| crystal | symmetry | case | method | result | observed |
|---|---|---|---|---|---|
| Sr2Pd4AgGe3 | #115 | - | DFT (r2SCAN) | g(EF) 0.45 per eV per atom | - |
| SrMo(BO3)2 | #148 | - | hybrid DFT (HSE06) | computed smallest direct gap 2.08 eV | - |
| CsTh2(PO4)3 | #15 | - | DFT (r2SCAN) | energy above the convex hull 0.0 meV per atom; E_coh 6.28 eV/atom; density 5.84 g/cm³; E_form (SOC) -3.128 eV/atom | CsTh2(PO4)3 (monoclinic, Cc): density = 6.014 g/cm³ (X-ray diffraction) |
| Zr4MnRu3 | P4/mmm | - | DFT (r2SCAN) | wavelength at the reflectance minimum 420 nm; reflectance at the local minimum of the reflection spectrum 47 % | - |
| KFeAsF6 | #5 | - | r²SCAN+U | electron effective mass along b 1.8 m_0; electron effective mass along [001] 2.0 m_0; effective electron mass in the a direction 3.1 m_0 | - |
| Sr2Zn5In | Cmcm | - | DFT (r2SCAN) | C44 19.6 GPa; C55 30.5 GPa; C66 21.7 GPa | - |
| CaLa7Mn8O24 | #221 | - | r²SCAN+U | formation energy from the elements -2.92 eV/atom | - |
| YPt4CuGa2 | #166 | - | DFT (r2SCAN) | unscreened Drude plasma energy 5.01 eV; lowest unscreened intraband plasma energy over electric-field directions 3.15 eV; energy of the lowest plasmon mode 13.17 eV; localized surface plasmon resonance quality factor −ε1/ε2 at 633 nm 0.32; solar-weighted absorptance of an optically thick sample 36 %; T_lum (film thickness 10 nm) 26 % | - |
| YAu7Ga5 | Imm2 | - | DFT (r2SCAN) | average QTAIM atomic volume of Y 15.1 Å^3; average QTAIM atomic volume of Au 21.8 Å^3; average QTAIM atomic volume of Ga 12.9 Å^3 | - |
| Ba2SrGa2Si2 | #71 | - | DFT (r2SCAN) | volume-specific absorption cross-section σ_abs/V of a small sphere in H₂O (400–700 nm) 12 μm²/μm³; volume-specific absorption cross-section σ_abs/V of a small sphere in H₂O (700–1350 nm) 5.0 μm²/μm³ | - |
| TiNi15Zn4 | #123 | - | DFT (r2SCAN) | Ti local moment -0.16 Bohr magnetons | - |
| La2PdPtZn4 | #38 | - | DFT (r2SCAN) | color coordinate L* 80; a* value -1; CIELAB b* (+ yellow, − blue) 3; CIE 1976 a,b chroma 3 | - |
| NbRhGa2 | P4/mmm | - | DFT (r2SCAN) | average volume per atom 14.9 Å^3/atom | - |
| Ag2In3Sn4 | C2/m | 119Sn Mössbauer spectrum | DFT (r2SCAN) | mean isomer shift δ with respect to CaSnO3 or SnO2 2.49 mm/s | - |
| Hf6GeAs3P2 | C2/m | - | DFT (r2SCAN) | unscreened Drude plasma energy 3.92 eV; lowest unscreened intraband plasma energy over electric-field directions 2.81 eV; energy of the lowest plasmon mode 19.45 eV; solar-weighted absorptance of an optically thick sample 46 %; T_lum (film thickness 10 nm) 31 %; width of the hyperbolic frequency range 0.00 eV | - |
| Ba4Sn3MoO12 | I4/mmm | - | hybrid DFT (HSE06) | computed band gap Eg 1.90 eV | - |
| Mo2N | #59 | - | DFT (r2SCAN) | plasma energy 4.36 eV; r.m.s. Fermi speed 5.15 ×10⁵ m/s; ρ0λ product 13.8 ×10⁻¹⁶ Ω m²; minimum plasma energy ħω_p 2.97 eV; ωp,max 6.00 eV; ρλ product along the best axis 7.67 ×10⁻¹⁶ Ω m² | - |
| C13H10FNO | P-1 | - | hybrid DFT (HSE06) | computed band gap Eg 4.06 eV | - |
| Y2CdGe2 | #127 | - | DFT (r2SCAN) | Fermi-level DOS projected onto Y 4d orbitals (per eV per Y atom) 0.50; Fermi-level DOS projected onto Cd 4d orbitals (per eV per Cd atom) 0.012; Fermi-level DOS projected onto Ge 4s orbitals (per eV per Ge atom) 0.004; Fermi-level DOS projected onto Ge 4p orbitals (per eV per Ge atom) 0.14 | - |
| TiTaNiAu | #99 | - | DFT (r2SCAN) | N(EF) including spin-orbit coupling 0.46 per eV per atom | - |
| K3Ta2MoO9 | #12 | - | hybrid DFT (HSE06) | computed band gap Eg 0.94 eV | - |
| Cs3Ca2CuCl9 | #12 | - | r²SCAN+rVV10 | net spin moment 0.07 Bohr magnetons per atom | - |
| GdIrSi3 | I4mm | - | DFT (r2SCAN) | formation energy from the elements -0.83 eV/atom | - |
| Y8NTe4Se3 | #166 | - | r²SCAN+rVV10 | electric field gradient Vzz at N 0.13 ×10²¹ V/m²; asymmetry parameter η of the N EFG tensor 0.00; absolute value of eQV_zz/h at the nitrogen nucleus 0.062 MHz; highest-frequency N NQR line 0.047 MHz; electric field gradient Vzz at Se 3.77 ×10²¹ V/m²; asymmetry parameter η of the Se EFG tensor 0.56 | - |